Nb2AsP (Imm2), (010) surface, 3.4 Å film by optB88-vdW → ionisation energy 5.08 eV
PtPdSi₂ (Pmn2₁), (100) facet, 5.3 Å film by DFT-PBE → average distance from each atom to its closest neighbor 2.401 Å, distance between the top and bottom atomic planes of the slab 3.367 Å, minimum distance between any two atoms 2.383 Å
MgZn₂Se₃ (P3m1), (11-20) facet, 4.1 Å film by DFT-PBEsol → ionisation energy 5.92 eV
ordered W₀.₅Mo₀.₅Te₂ (Cm) by MACE-MPA-0+D3(BJ) (machine-learned potential) → E_form -0.18 eV atom⁻¹
Ta₄NbVC₄ (C2/m) by DFT-PBE → E_form -0.61 eV atom⁻¹
KNaPdH₄ (I-4m2) by DFT-PBEsol → G_H 8.22 GPa, VRH-averaged elastic modulus E 21.52 GPa, maximum phonon frequency at Γ (simulation cell) 1874 cm^-1, mixing energy relative to Na₂PdH₄ and K₂PdH₄ in the I4/mmm structure 25.04 meV per atom, Poisson's ratio (Voigt–Reuss–Hill average) 0.310, polycrystalline P-wave velocity 3.377 km s⁻¹
L10 AuCu (P4/mmm), (110) facet, 10.0 Å film by DFT-PBEsol (remark: doubtful) → density of electronic states g(E) within roughly 0.2 eV on either side of the Fermi level 0.368 states/eV per atom
ScBiSb₂Se₆, 2D sheet by DFT (LDA) (remark: doubtful) → electron affinity χ 5.21 eV
Cd2SnSiO6 (R3) by r2SCAN+D3(BJ) (remark: doubtful: it includes the strain energy of another functional's geometry) → E_form -1.89 eV atom⁻¹
NaLi3C2O6 (C2/m) by RPBE+D3 (remark: doubtful: it includes the strain energy of another functional's geometry) → mixing energy relative to Na₂CO₃ and Li₂CO₃ in the C2/m structure 53.80 meV per atom
orthorhombic zinc dichloride, (100) facet, 12.8 Å film by DFT (LDA) (remark: doubtful: it includes the strain energy of another functional's geometry) → E_surf 0.39 J/m²
CaN₂ (calcium pernitride) (I4/mmm), P at the N position, 1 in 16 by DFT-PBE → density of electronic states g(E) within roughly 0.4 eV on either side of the Fermi level 0.468 states/eV per atom
TiSe₂ (titanium(IV) selenide), Sb at the Ti position in a sheet, under +3% of biaxial strain in its plane, 25% Sb by WC → density of electronic states g(E) within roughly 0.4 eV on either side of the Fermi level 0.358 states/eV per atom
Al₃PSb₂ (Imm2), (100) facet, 6.3 Å film by HSE06@PBE → calculated smallest valence-to-conduction band gap at the same k-point 0.853 eV
Li3Cl2Br (C2/m), S substituting for Br, 1 in 5 by AM05 → total magnetization of the cell 1 μ_B, maximum local spin moment 0.426 μ_B
AgScS₂ (R3m), (11-20) facet, 3.8 Å film by hybrid DFT (HSE06) → calculated smallest valence-to-conduction band gap at the same k-point 3.133 eV
CaHgGeSb₂ (P-6m2), Sc at the Ca position, 12.5% Sc by DFT-PBEsol (remark: doubtful: the cells may differ in a second way, such as a distortion that only some of them made, so their differences needn't come from the stated change) → density of electronic states g(E) within roughly 0.4 eV on either side of the Fermi level 0.407 states/eV per atom
In2Sb2S3Te3 (Cm) by PBE+D3(BJ) → mean layer spacing 9.461 Å
ordered Sn₀.₅Si₀.₅C (P-4m2) by MS2 → maximum phonon frequency at Γ (simulation cell) 731.1 cm^-1
Hf₃InN₄ (Pm-3m) by DFT-PBEsol → lattice parameter a 4.555 Å
rutile WO2 (P42/mnm) by DFT (r2SCAN) → lattice parameter a 4.965 Å, lattice constant c 2.677 Å, volumetric mass density 10.86 g/cc, average distance from each atom to its closest neighbor 1.962 Å, mean interatomic distance between tungsten and its 6 nearest neighbouring atoms 2.019 Å [expt.: WO2 (monoclinic, P21/c): density = 10.8 g/cm³ (298 K)]
TiCrP (P-62m), (10-10) facet, 22.2 Å film by DFT (LDA) (remark: doubtful) → density of electronic states g(E) within roughly 0.2 eV on either side of the Fermi level 0.670 states/eV per atom
CuS₂ (copper disulphide) (Pa-3), (001) facet, 5.7 Å film by DFT (r2SCAN) → density of electronic states g(E) within roughly 0.2 eV on either side of the Fermi level 0.829 states/eV per atom
MgS₂ (R-3m), (11-20) facet, 9.8 Å film by MACE-MPA-0+D3(BJ) (machine-learned potential) → E_surf 0.88 J/m²